First-principles data

According to r²SCAN, Ga2NdLaO6 (P21/m) has a compression modulus of 182 GPa. At the r²SCAN level, Mn2AsTe (P-6m2) shows a compression modulus of 64 GPa. According to r²SCAN, Ta4Si5As3 (P4mm) has a compression modulus of 174 GPa. Experiment gives LaP (Fm-3m) a bulk modulus of 67 GPa. According to r²SCAN, rock-salt LaP has a compression modulus of 76 GPa. According to r²SCAN, LiPaO3 (Cmcm) has a compression modulus of 134 GPa. According to r2SCAN+rVV10, Yb3SiO (Pnma) has a compression modulus of 76 GPa. At the r²SCAN level, SnCrIn34Mg4N40 (Pm) shows a compression modulus of 134 GPa. According to r²SCAN, K4B9C14N5 (R3) has a compression modulus of 89 GPa. According to r²SCAN, ReAuN2 (P63/mmc) has a compression modulus of 274 GPa. According to r2SCAN+rVV10, In4As3Se (I-42m) has a compression modulus of 50 GPa. At the r²SCAN level, TiSi2O6 (P43212) shows a compression modulus of 7 GPa. According to r2SCAN+U, Sc2Ni6O9 (P-31m) has a compression modulus of 178 GPa. According to r²SCAN, Zr26K11N39 (P-1) has a compression modulus of 123 GPa. At the r²SCAN level, Pt2PdBa (P63/mmc) shows a compression modulus of 123 GPa. At the r²SCAN level, Ir3Te6S2 (R-3) shows a compression modulus of 86 GPa. According to r2SCAN+rVV10, ScSm2Ba3Li3O9 (C2/c) has a compression modulus of 100 GPa.